DFT results

Calculations on one impact of a neutral 25 eV Ar atom on clean (100) surface of TiN (incident along the normal, on a line that passes 0.63 Å from N at the top and 1.49 Å from Ti 0.2 Å below the top, slab at 0 K, depths below the host's highest atom, negative above it) with r²SCAN molecular dynamics (remark: one trajectory, not a mean) yield a ΔE$_{pot}$(t = 205.8 fs) of 7.43 eV and a ΔE$_{pot}$(t = 415.4 fs) of 5.69 eV.
Calculations on the recoil ejection of MoS from the surface of initially bare Mo(110), then modified (added S: 1.2 per nm²) (kick along the outward normal to the group MoS as a whole with ligands that it shared with its neighbours, which has 10 Mo-Mo and 3 S-Mo bonds to the surface and whose Mo lies 1.66 Å below the highest atom, 0.84 nm² cell at 0 K, one trajectory after a recoil of 10.77 eV) with r²SCAN molecular dynamics yield a ΔE$_{pot}$(t = 14.31 fs) of 1.76 eV, a ΔE$_{pot}$(t = 28.76 fs) of 3.67 eV, a ΔE$_{pot}$(t = 47.12 fs) of 5.10 eV, a ΔE$_{pot}$(t = 69.28 fs) of 6.64 eV, a ΔE$_{pot}$(t = 101.69 fs) of 8.18 eV and a ΔE$_{pot}$(t = 169.54 fs) of 7.83 eV.
Calculations on the recoil ejection of H from the surface of hydroxylated α-phase Al$_{2}$O$_{3}$(0001) bearing 15.3 μ-OH per nm² (kick along the outward normal to the H atom, which has 1 H-O bond to the surface and is outermost, 1.37 nm² cell at 0 K, one trajectory after a recoil of 5.321 eV) with r²SCAN molecular dynamics yield a ΔE$_{pot}$(t = 1.87 fs) of 2.55 eV, a ΔE$_{pot}$(t = 4.96 fs) of 4.48 eV, a ΔE$_{pot}$(t = 10.49 fs) of 4.91 eV, a ΔE$_{pot}$(t = 17.9 fs) of 5.02 eV and a ΔE$_{pot}$(t = 26.05 fs) of 5.06 eV.
With r²SCAN molecular dynamics, we obtain for the recoil ejection of Cl from the surface of p(2×2)-reconstructed Ge(100) slab (initially adsorbate-free, tilted dimers) with HCl added at an areal density of 1.6 nm⁻² (kick along the outward normal to the Cl atom, which has 1 Cl-Ge bond to the surface and is outermost, 1.28 nm² cell at 0 K, one trajectory after a recoil of 4.036 eV) a ΔE$_{pot}$(t = 13.11 fs) of 0.91 eV, a ΔE$_{pot}$(t = 24.1 fs) of 1.70 eV, a ΔE$_{pot}$(t = 41.7 fs) of 2.49 eV, a ΔE$_{pot}$(t = 61.5 fs) of 2.96 eV and a ΔE$_{pot}$(t = 85.7 fs) of 3.23 eV.